{"compound": "Sc4CuAu2Zn", "space_group": "R-3m", "method": "r2SCAN", "modulus of the zinc nuclear quadrupole coupling e²Qq/h [MHz]": 1.50, "position of the highest-frequency peak in the zinc NQR spectrum [MHz]": 0.451}
{"compound": "ordered Ba₀.₈Sr₀.₂O", "space_group": "I4/m", "method": "r2SCAN", "modulus of the strontium nuclear quadrupole coupling e²Qq/h [MHz]": 33.3, "position of the highest-frequency peak in the strontium NQR spectrum [MHz]": 5.55}
{"compound": "BaSrInSbO₆", "space_group": "F-43m", "method": "r2SCAN", "modulus of the oxygen nuclear quadrupole coupling e²Qq/h [MHz]": 6.28, "position of the highest-frequency peak in the oxygen NQR spectrum [MHz]": 1.88}
{"compound": "Ba2Mg4InSn3", "space_group": "P-4m2", "method": "r2SCAN", "modulus of the indium nuclear quadrupole coupling e²Qq/h [MHz]": 367, "position of the highest-frequency peak in the indium NQR spectrum [MHz]": 61.2}
{"compound": "cesium rubidium gallium bromide CsRbGa₂Br₈", "space_group": "R-3", "method": "r2SCAN+rVV10", "modulus of the rubidium nuclear quadrupole coupling e²Qq/h [MHz]": 0.539, "position of the highest-frequency peak in the rubidium NQR spectrum [MHz]": 0.270, "electric field gradient Vzz at Ga [×10²¹ V/m²]": -0.76, "asymmetry parameter of the electric field gradient at Ga": 0.00, "modulus of the gallium nuclear quadrupole coupling e²Qq/h [MHz]": 3.13, "position of the highest-frequency peak in the gallium NQR spectrum [MHz]": 1.57}
{"compound": "IrZnIn₂ intermetallic", "space_group": "P6₃/mmc", "method": "r2SCAN", "modulus of the indium nuclear quadrupole coupling e²Qq/h [MHz]": 115, "position of the highest-frequency peak in the indium NQR spectrum [MHz]": 19.1}
{"compound": "CsKSeS", "space_group": "P3m1", "method": "r2SCAN+rVV10", "modulus of the potassium nuclear quadrupole coupling e²Qq/h [MHz]": 1.26, "position of the highest-frequency peak in the potassium NQR spectrum [MHz]": 0.632, "electric field gradient Vzz at Se [×10²¹ V/m²]": 64.1, "asymmetry parameter of the electric field gradient at Se": 0.00, "electric field gradient Vzz at S [×10²¹ V/m²]": 27.5, "asymmetry parameter of the electric field gradient at S": 0.00}
{"compound": "TlPHSe3", "space_group": "C2/m", "method": "r2SCAN+rVV10", "modulus of the hydrogen nuclear quadrupole coupling e²Qq/h [MHz]": 0.026, "position of the highest-frequency peak in the hydrogen NQR spectrum [MHz]": 0.021}
{"compound": "LaMgSn", "space_group": "P4/nmm", "method": "r2SCAN", "modulus of the magnesium nuclear quadrupole coupling e²Qq/h [MHz]": 2.65, "position of the highest-frequency peak in the magnesium NQR spectrum [MHz]": 0.794, "electric field gradient Vzz at Sn [×10²¹ V/m²]": 8.04, "asymmetry parameter of the electric field gradient at Sn": 0.00}
{"compound": "CuInSeS", "space_group": "R3m", "method": "r2SCAN", "modulus of the sulfur nuclear quadrupole coupling e²Qq/h [MHz]": 7.09, "position of the highest-frequency peak in the sulfur NQR spectrum [MHz]": 3.54}
{"compound": "CaLa2NpN4", "space_group": "Fmm2", "method": "r2SCAN", "modulus of the lanthanum nuclear quadrupole coupling e²Qq/h [MHz]": 18.8, "position of the highest-frequency peak in the lanthanum NQR spectrum [MHz]": 3.77}
{"compound": "Rb₂CuAsO₄", "space_group": "P2₁/m", "method": "r2SCAN", "modulus of the arsenic nuclear quadrupole coupling e²Qq/h [MHz]": 51.0, "position of the highest-frequency peak in the arsenic NQR spectrum [MHz]": 28.1}
{"compound": "Ga₂Al intermetallic", "space_group": "P4/mmm", "method": "r2SCAN", "modulus of the aluminum nuclear quadrupole coupling e²Qq/h [MHz]": 0.735, "position of the highest-frequency peak in the aluminum NQR spectrum [MHz]": 0.220}
{"compound": "rubidium potassium lanthanum chloride Rb₂KLaCl₆", "space_group": "P2₁/c", "method": "r2SCAN+rVV10", "modulus of the potassium nuclear quadrupole coupling e²Qq/h [MHz]": 0.881, "position of the highest-frequency peak in the potassium NQR spectrum [MHz]": 0.475, "electric field gradient Vzz at La [×10²¹ V/m²]": -1.46, "asymmetry parameter of the electric field gradient at La": 0.51, "modulus of the lanthanum nuclear quadrupole coupling e²Qq/h [MHz]": 7.27, "position of the highest-frequency peak in the lanthanum NQR spectrum [MHz]": 1.52}
{"compound": "Au5Zn2Al", "space_group": "Pbam", "method": "r2SCAN", "modulus of the aluminum nuclear quadrupole coupling e²Qq/h [MHz]": 4.85, "position of the highest-frequency peak in the aluminum NQR spectrum [MHz]": 1.45}
{"compound": "Sr₂Ga intermetallic", "space_group": "I4/mmm", "method": "r2SCAN+rVV10", "modulus of the gallium nuclear quadrupole coupling e²Qq/h [MHz]": 8.32, "position of the highest-frequency peak in the gallium NQR spectrum [MHz]": 4.16}
{"compound": "Cs2LiTaSe4", "space_group": "Fddd", "method": "r2SCAN+rVV10", "modulus of the lithium nuclear quadrupole coupling e²Qq/h [MHz]": 0.045, "position of the highest-frequency peak in the lithium NQR spectrum [MHz]": 0.023, "electric field gradient Vzz at Ta [×10²¹ V/m²]": -6.32, "asymmetry parameter of the electric field gradient at Ta": 0.46, "modulus of the tantalum nuclear quadrupole coupling e²Qq/h [MHz]": 484, "position of the highest-frequency peak in the tantalum NQR spectrum [MHz]": 101}
{"compound": "beta1-PdZn", "method": "r2SCAN", "modulus of the zinc nuclear quadrupole coupling e²Qq/h [MHz]": 2.52, "position of the highest-frequency peak in the zinc NQR spectrum [MHz]": 0.756}
{"compound": "zircosulfate (Zr(SO₄)₂·4H₂O)", "method": "r2SCAN+rVV10", "modulus of the sulfur nuclear quadrupole coupling e²Qq/h [MHz]": 2.68, "position of the highest-frequency peak in the sulfur NQR spectrum [MHz]": 1.37}
{"compound": "Hf2Zr", "space_group": "I4/mmm", "method": "r2SCAN", "modulus of the zirconium nuclear quadrupole coupling e²Qq/h [MHz]": 8.10, "position of the highest-frequency peak in the zirconium NQR spectrum [MHz]": 2.43}
{"compound": "TiNbVZn intermetallic", "space_group": "P4mm", "method": "r2SCAN", "modulus of the niobium nuclear quadrupole coupling e²Qq/h [MHz]": 49.3, "position of the highest-frequency peak in the niobium NQR spectrum [MHz]": 8.22, "electric field gradient Vzz at V [×10²¹ V/m²]": 2.36, "asymmetry parameter of the electric field gradient at V": 0.00, "modulus of the vanadium nuclear quadrupole coupling e²Qq/h [MHz]": 2.96, "position of the highest-frequency peak in the vanadium NQR spectrum [MHz]": 0.635}
{"compound": "barium nickel protactinium selenide BaNiPaSe₄", "space_group": "P2₁/m", "method": "r2SCAN+rVV10", "modulus of the nickel nuclear quadrupole coupling e²Qq/h [MHz]": 25.3, "position of the highest-frequency peak in the nickel NQR spectrum [MHz]": 12.8}
{"compound": "VCoNiZn intermetallic", "space_group": "P4mm", "method": "r2SCAN", "modulus of the cobalt nuclear quadrupole coupling e²Qq/h [MHz]": 3.83, "position of the highest-frequency peak in the cobalt NQR spectrum [MHz]": 0.820, "electric field gradient Vzz at Ni [×10²¹ V/m²]": -2.52, "asymmetry parameter of the electric field gradient at Ni": 0.00, "modulus of the nickel nuclear quadrupole coupling e²Qq/h [MHz]": 9.85, "position of the highest-frequency peak in the nickel NQR spectrum [MHz]": 4.93}
{"compound": "gadolinium indium germanide Gd₂InGe₂", "space_group": "P4/mbm", "method": "r2SCAN", "modulus of the indium nuclear quadrupole coupling e²Qq/h [MHz]": 158, "position of the highest-frequency peak in the indium NQR spectrum [MHz]": 26.3, "electric field gradient Vzz at Ge [×10²¹ V/m²]": -11.7, "asymmetry parameter of the electric field gradient at Ge": 0.12, "modulus of the germanium nuclear quadrupole coupling e²Qq/h [MHz]": 55.4, "position of the highest-frequency peak in the germanium NQR spectrum [MHz]": 9.23}